Computed values

Crystal, Symmetry, Theory, Density of states within about 0.4 eV of the Fermi level [states/eV per atom]
AuPtCa2, "Amm2, orthorhombic", DFT (PBEsol), 0.379